Calculated properties

LDA predicts that a two-dimensional crystal of HfZrSeS2O3 (remark: doubtful: the cell and its end members may not have kept one structure) has an enthalpy of mixing from the two-dimensional end members HfZrSeS5 and HfZrSeO5 of the same structure type of 167.7 meV per atom.